r2SCAN predicts that BaPd3P2 (C2/m) has a real relative permittivity (n² − k²) at 633 nm of -4.4 and an imaginary permittivity ε″ at 633 nm of 11.
r2SCAN predicts that tetragonal PtPd2Ir (P4mm) has a real relative permittivity (n² − k²) at 633 nm of -26 and an imaginary permittivity ε″ at 633 nm of 25.
r2SCAN gives tetragonal Au4MgSr2Ge3 (P-4m2) a real relative permittivity (n² − k²) at 633 nm of 1.5 and an imaginary permittivity ε″ at 633 nm of 15.
r2SCAN predicts that orthorhombic GaZnCu (Pnma) has a real relative permittivity (n² − k²) at 633 nm of -14 and an imaginary permittivity ε″ at 633 nm of 19.
r2SCAN gives orthorhombic Ir2RuW (Cmcm) a real relative permittivity (n² − k²) at 633 nm of 18 and an imaginary permittivity ε″ at 633 nm of 34.
r2SCAN gives tetragonal Ga3Pt12Ti (P4/mmm) a real relative permittivity (n² − k²) at 633 nm of 12 and an imaginary permittivity ε″ at 633 nm of 37.
r2SCAN gives monoclinic Ir2La3Si4 (C2/m) a real relative permittivity (n² − k²) at 633 nm of 2.5 and an imaginary permittivity ε″ at 633 nm of 13.
r2SCAN+rVV10 predicts that tetragonal RhCaB (P4/nmm) has a real relative permittivity (n² − k²) at 633 nm of -1.9 and an imaginary permittivity ε″ at 633 nm of 11.
r2SCAN predicts that hexagonal Rh6SrB4 (P6/mmm) has a real relative permittivity (n² − k²) at 633 nm of -2.5 and an imaginary permittivity ε″ at 633 nm of 15.
r2SCAN+rVV10 gives cubic La6CaTe8 (Fm-3m) a real relative permittivity (n² − k²) at 633 nm of 3.5 and an imaginary permittivity ε″ at 633 nm of 2.6.
r2SCAN gives SrRuRh2Ga4 (R-3m) a real relative permittivity (n² − k²) at 633 nm of 3.9 and an imaginary permittivity ε″ at 633 nm of 18.
r2SCAN gives tetragonal InPdSc2 (P4/mmm) a real relative permittivity (n² − k²) at 633 nm of 0.02 and an imaginary permittivity ε″ at 633 nm of 12.
r2SCAN predicts that tetragonal AlGaBa (P4/nmm) has a real relative permittivity (n² − k²) at 633 nm of 3.3 and an imaginary permittivity ε″ at 633 nm of 27.
r2SCAN gives orthorhombic GaNi3Nb2 (Fmmm) a real relative permittivity (n² − k²) at 633 nm of 2.0 and an imaginary permittivity ε″ at 633 nm of 31.
r2SCAN gives monoclinic Ga3CuIr (C2/m) a real relative permittivity (n² − k²) at 633 nm of 4.1 and an imaginary permittivity ε″ at 633 nm of 19.
r2SCAN predicts that hexagonal GaZnTi4N2 (P-6m2) has a real relative permittivity (n² − k²) at 633 nm of 1.4 and an imaginary permittivity ε″ at 633 nm of 19.
r2SCAN gives cubic Y8S7 (Fm-3m) a real relative permittivity (n² − k²) at 633 nm of -7.9 and an imaginary permittivity ε″ at 633 nm of 6.4.
r2SCAN gives Sr2Pd4Ge3P (P-4m2) a real relative permittivity (n² − k²) at 633 nm of -9.6 and an imaginary permittivity ε″ at 633 nm of 11.
r2SCAN+rVV10 predicts that BaRhBiSb (P4/nmm) has a real relative permittivity (n² − k²) at 633 nm of -4.2 and an imaginary permittivity ε″ at 633 nm of 8.6.
r2SCAN gives tetragonal Zn4Zr3 (I4/mmm) a real relative permittivity (n² − k²) at 633 nm of -0.08 and an imaginary permittivity ε″ at 633 nm of 19.
r2SCAN gives RhIr2Ga3 (P4/mmm) a real relative permittivity (n² − k²) at 633 nm of 3.3 and an imaginary permittivity ε″ at 633 nm of 16.
r2SCAN gives tetragonal Co9MnNb2 (P4/mmm) a real relative permittivity (n² − k²) at 633 nm of 3.4 and an imaginary permittivity ε″ at 633 nm of 37.
r2SCAN predicts that Ni2CuZn4 (I4/mmm) has a real relative permittivity (n² − k²) at 633 nm of -4.6 and an imaginary permittivity ε″ at 633 nm of 15.
r2SCAN predicts that Y3Ag3In8 (Immm) has a real relative permittivity (n² − k²) at 633 nm of -2.8 and an imaginary permittivity ε″ at 633 nm of 28.
r2SCAN predicts that rhombohedral Bi6SbO12 (R-3) has a real relative permittivity (n² − k²) at 633 nm of 5.2 and an imaginary permittivity ε″ at 633 nm of 0.61.
r2SCAN predicts that orthorhombic Ga2Ca3 (Immm) has a real relative permittivity (n² − k²) at 633 nm of -5.1 and an imaginary permittivity ε″ at 633 nm of 15.
r2SCAN gives tetragonal IrCoCaB2 (I-4m2) a real relative permittivity (n² − k²) at 633 nm of 2.2 and an imaginary permittivity ε″ at 633 nm of 12.
r2SCAN predicts that Sr2Pd21As6 (Fm-3m) has a real relative permittivity (n² − k²) at 633 nm of -4.6 and an imaginary permittivity ε″ at 633 nm of 18.
r2SCAN predicts that tetragonal AlPd2Zr3 (P4/mmm) has a real relative permittivity (n² − k²) at 633 nm of -4.1 and an imaginary permittivity ε″ at 633 nm of 16.
r2SCAN gives orthorhombic Sn4Ag4Dy3 (Immm) a real relative permittivity (n² − k²) at 633 nm of 7.0 and an imaginary permittivity ε″ at 633 nm of 19.
r2SCAN predicts that orthorhombic AgSc3C (Imma) has a real relative permittivity (n² − k²) at 633 nm of 11 and an imaginary permittivity ε″ at 633 nm of 15.
r2SCAN predicts that tetragonal ZrYSi (P4/nmm) has a real relative permittivity (n² − k²) at 633 nm of 8.5 and an imaginary permittivity ε″ at 633 nm of 17.